La$_3$Mg$_4$Sc (P4/mmm); PBEsol; mean atomic volume: 28 Å3/atom
CrMnPt$_6$ (P4/mmm), -2% isotropic strain within the (110) plane; r2SCAN; mean atomic volume: 15 Å3/atom